Calculated properties

Within BSE on r²SCAN, Sr2Hf2(O2)F10 [C2/m] is found to have a linear dichroism of the O K edge of 17.22 Mb and a depth of the O K edge's first peak under the conduction band by the Bethe-Salpeter equation of 6.0 eV.
CoNi8 [I4/mmm] was studied in phonons alone in PBEsol, with the spins held in order, at 300 K, where its phonon-limited resistivity at 300 K equals 1.87 μΩ cm and its phonon-limited mean free path of electrons at 300 K equals 71.1 nm.